Calculations on Na2Cu2ZrSe4 in C2/m, monoclinic with DFT (r2SCAN) yield an electronic density of states at the Fermi level N(EF) of 0.052 per eV per atom.